1. HfCsF5 in Pnma: r2SCAN electronic permittivity 2.10, lowest optical vibration at Γ -45 cm⁻¹, highest vibration at Γ, with the longitudinal shift 642 cm⁻¹
2. ScYK2O4 in P2/c: r2SCAN electronic permittivity 3.47, lowest optical vibration at Γ 113 cm⁻¹, highest vibration at Γ, with the longitudinal shift 582 cm⁻¹, lowest polar vibration 189 cm⁻¹, static birefringence 1.39